Computed values

ZnTeO4 (P2/c) / HSE / a-axis lattice thermal conductivity at 300 K (BTE, HSE06) 4.74 W/m-K / HSE06 phonon thermal conductivity in the b direction at 300 K from Boltzmann transport theory 3.77 W/m-K / κ_L,c (300 K, BTE, HSE06) 5.06 W/m-K / mean free path above which phonons carry half of the heat at 300 K (Boltzmann transport, HSE06) 15.8 nm / mean phonon thermal conductivity κ_ph at 300 K for isotopically pure material (Boltzmann transport, HSE06) 4.62 W/m-K / proportion of heat-carrying phonon scattering due to 4-phonon interactions at 300 K (Peierls-Boltzmann equation, HSE06 hybrid functional) 15.9 %
β-GaO₂H / HSE / calculated E_g (direct) 5.20 eV / calculated density 5.39 g/cm3 / energy relative to competing phases 20 meV per atom [experimental value: GaO2H (orthorhombic, Pnma): density 5.23 g/cm³ (298 K); GaO2H (α, Pnma): optical gap 5.27 eV (direct allowed transition, sol-gel dip-coated film on quartz, UV-VIS absorption)]
Os₆Ca₄O₁₉ (I23) / r²SCAN / calculated density 7.17 g/cm3 / energy relative to competing phases 15 meV per atom / atomization energy per atom 5.61 eV atom⁻¹
Ti₃CrTe₆ (C2/m) / r²SCAN / volume per atom 26.4 Å³/atom
GaV₂C (P6₃/mmc) / r²SCAN / r2SCAN square-wire resistivity ρ (w = 8 nm, T = 300 K, any SOC correction included) 26.8 μΩ·cm / Drude relaxation time at 300 K (r2SCAN, with any spin-orbit correction) 14.0 fs / Ziman resistivity ρ_e-ph at T = 77 K (r²SCAN plus SOC correction, if any) 1.72 μΩ·cm / unscreened plasma frequency (r2SCAN, spin-orbit corrected where applicable) 4.00 eV / temperature coefficient of the phonon-limited resistivity at 300 K 0.437 % per K / resistivity anisotropy ρ_max/ρ_min (r2SCAN, with any spin-orbit correction) 2.46
HgMg₂Te₃ (Cc), (101) face / r2SCAN+rVV10 / surface energy 0.40 J m-2
AcHg2In (Cmcm) / r2SCAN+rVV10 / net magnetic moment μ 0.00 μB per atom
CuGaTeS (Cc), temperature: 300, mass of: Te, mass: 32.1 / Boltzmann equation in r2SCAN, with Te's mass set to 32.1 / relative coherence contribution to the lattice thermal conductivity at 300 K (BTE, r2SCAN, one element's mass changed) 1.56 % / Γ_4ph/Γ_total of heat-carrying phonons at 300 K (r2SCAN, BTE, mass of one element changed) 11.4 % / phonon mean free path at 50% cumulative lattice thermal conductivity at 300 K (BTE, r2SCAN, one element's mass changed) 192.2 nm / κ_L along a at 300 K (BTE, r2SCAN, one element's mass modified) 8.75 W/m-K / b-axis lattice thermal conductivity at 300 K (BTE, r2SCAN) with the atomic mass of one element changed 8.07 W/m-K / c-axis lattice thermal conductivity at 300 K from the Boltzmann transport equation in r2SCAN with the atomic mass of one element altered 9.33 W/m-K